Calculated properties

[GLLB-SC] Nb₂SnO₆ in P3̄m1, trigonal, at p = 2 GPa: direction-averaged hole mass mh (harmonic mean) = 1.652 m₀
[PBE+D3(BJ)] HfSnP₂Br₂ in Pm, monoclinic: E_form = -0.6 eV/atom
[PBE] ordered W₀.₅Mo₀.₅Te₂, 2D slab, biaxially strained in plane by -1.2%: electron affinity = 3.7 eV
[HSE06] TaNbO₅ in P2/m, monoclinic: calculated band gap = 3.1 eV
[rev-vdW-DF2] Cd₂ZnSe₃ in I4/mmm, tetragonal: E_form = -0.4 eV/atom
[SCAN] ordered In₀.₅Al₀.₅Sb in Pmn2₁, orthorhombic: electron band mass = 0.13 m₀
[PBEsol] ordered Hg₀.₅Cd₀.₅BaO₂ in P4/mmm, tetragonal: density of states within about 0.2 eV of the Fermi energy = 0.154 states/eV per atom
[revTPSS] ZrNbSi₂ in Pmc2₁, orthorhombic: density of states within about 0.2 eV of the Fermi energy = 0.454 states/eV per atom
[PBE] hexagonal LaBr3 in P63/m (remark: without LO-TO splitting): maximum zone-center phonon frequency (no LO-TO splitting) = 148 cm-1
[PBE] ordered Sc₀.₅Ga₀.₅N in P3m1, trigonal, lattice fixed to that of ScAlN₂: static relative permittivity = 12
[PBE+D3(BJ)] ScAlO₃ (scandium orthoaluminate) in R3m, rhombohedral (remark: doubtful: the cell is unstable against strain in DFT): C11 = 171.8 GPa, C12 = 225.3 GPa, C13 = 100.2 GPa, C33 = 239.7 GPa, C44 = 48.02 GPa
[PBE] TiV₄CuBi₂ in I4/mcm, tetragonal: calculated gap between occupied and unoccupied bands at the sampled k-points (may overestimate the band gap, reported as 0 below 0.1 eV) = 0.00 eV
[HSE06@PBE] MgCdZn4O6 in P2/m: calculated band gap = 2.4 eV
[rev-vdW-DF2] 1T-chromium disulfide: volume per atom = 17 Å^3/atom
[PET-MAD-S 1.6 (machine-learned potential)] BaCd2PAs in P4mm: volume per atom = 30 Å^3/atom
[r2SCAN] ordered Hf₀.₂₅Zr₀.₇₅O₂ in I4̄2m, tetragonal, at p = 3 GPa (remark: without LO-TO splitting): maximum zone-center phonon frequency (no LO-TO splitting) = 714 cm-1
[vdW-DF-C09] NiSi2 in Fm-3m, +3% biaxial strain in the (111) plane: calculated band gap = 0.0 eV
[SevenNet-0 (machine-learned potential)] KB₂C₆ in Amm2, orthorhombic, +1.5% [010] uniaxial strain, lateral dimensions fixed: E_strain = 3.748 meV atom⁻¹, uniaxial tensile stress (negative in compression) = 5.660 GPa
[r2SCAN] ordered Hf₀.₅Ti₀.₅VO₄ in Cmm2, orthorhombic, (010) in-plane biaxial strain of -1%: lattice parameter a = 6.423 angstrom, lattice constant b = 6.550 angstrom, cell length c = 5.936 angstrom, volumetric mass density = 6.067 g cm⁻³, ⟨dNN⟩ = 1.912 angstrom, minimum first-shell coordination distance d_min of V = 1.868 angstrom
[HSE06@PBE] ordered WS₀.₂₅Se₁.₇₅ in P3m1, trigonal, +1.2% [11̄00] uniaxial strain: calculated direct gap Eg,dir = 1.507 eV
[PBE] Ti5Al2C3 in R-3m, -0.5% uniaxial strain along [0001]: volume per atom = 13 Å^3/atom
[CHGNet 0.3.0 (machine-learned potential)] zinc-blende ZnS in F-43m, -1% biaxial strain in the (001) plane: lowest q = 0 optical phonon frequency ν_opt (minus sign if imaginary) = 234.1 cm-1
[PET-OMat-S (machine-learned potential)] Mo₂Cr₂CN₃ in P3m1, trigonal: volume per atom = 9 Å^3/atom
[PBEsol] ordered GaAs₀.₆Sb₀.₄ in Cm, monoclinic, (001) in-plane biaxial strain of -3.6%: E_strain = 25.35 meV atom⁻¹, average in-plane stress (σxx + σyy)/2 (tensile > 0) = -4.594 GPa